First-principles data

Crystal & Space group & Theory & Formation energy [eV atom⁻¹] \\
\hline
LaRhGe3 & I4mm, #107 & DFT (r2SCAN) & -0.81 \\